With HSE06@PBE, we obtain for monoclinic AlNbO₄ in #12 (applied [001]–[010] shear of +1.8%) a calculated band gap of 5.68 eV.
Calculations on Pt₂Pb₇Sn in #8 (-1% (001) biaxial strain) with PBEsol (remark: doubtful: the k-mesh, or the interpolation on it, may be too coarse) yield a density of states within about 0.2 eV of the Fermi level of 0.533 states/eV per atom.
With PW91, we obtain for PbB₂CGe in #46 (at p = 9 GPa) a volume of 14.7 Å³/atom.
Calculations on YAu₂Cd in #225 with MACE-MPA-0 (machine-learned potential) yield a volume of 21.5 Å³/atom.
Calculations on NbWO4 in Cmmm with revPBE (remark: doubtful: it includes the strain energy of another functional's geometry) yield a formation energy of -1.99 eV/atom.
With PBEsol, we obtain for Al3NP2 in C222 a lattice constant a of 5.093 Å, a lattice constant b of 15.17 Å, a lattice constant c of 5.108 Å, a density of 2.641 g/cm³, a mean distance to the nearest neighbour of 2.094 Å and a shortest distance from P to its first shell of neighbours of 2.300 Å.
With PET-OMat-S (machine-learned potential), we obtain for GaAlS3 in Cc (+1.5% biaxial strain in the (001) plane) a volume of 23.3 Å³/atom.
With MACE-MPA-0 (machine-learned potential), we obtain for Mn₂Fe₅ in #166 (uniaxial strain ε = +3% along [0001]) an energy relative to the unstrained cell of 6.030 meV/atom and a uniaxial stress, positive in tension of 5.737 GPa.
With PBE, we obtain for BaSr₂Ti₃O₉ in #164 (+2% (0001) biaxial strain) a mean electron effective mass of 0.59 m_e.
Calculations on HfZrS₄ in #10 (-2% (100) biaxial strain) with GW (G₀W₀@PBE) yield a calculated smallest direct gap of 1.654 eV.
Calculations on ScRe₆Sn₆ in #191 with PBE yield a density of 12.64 g/cm³, a mean distance to the nearest neighbour of 2.834 Å, a lattice constant a of 5.517 Å, a lattice constant c of 9.341 Å and a mean distance from the Re site to its 10 nearest neighbours of 2.813 Å.
With LDA, we obtain for MnCoPtNi in #47 a net magnetic moment of 1.19 μB/atom.
Calculations on ScLuTa₂O₈ in #3 with MACE-MPA-0 (machine-learned potential) yield a bulk modulus of 159 GPa.
Calculations on VSn₂S₆ in #164 (at p = 2 GPa) with LDA yield a spin polarisation near the Fermi level of 74.26 % and a largest spin moment on one atom of 1.367 μB.
Calculations on Se in #152 (-2.4% (0001) biaxial strain) with PBE+D3(BJ) yield a calculated band gap of 0.22 eV. Experimentally, unstrained Se (hexagonal, P3121) has a band gap of 1.79 eV (polycrystal, 298 K, indirect, from fit to absorption edge, photovoltaic absorption edge).
Calculations on MgZn₂O₃ in #36 (uniaxial strain ε = -2% along [010]) with PBEsol yield a lattice constant a of 3.290 Å, a lattice constant b of 16.49 Å, a lattice constant c of 5.214 Å, a density of 4.767 g/cm³, a mean distance to the nearest neighbour of 1.966 Å and a shortest distance from Zn to its first shell of neighbours of 1.965 Å.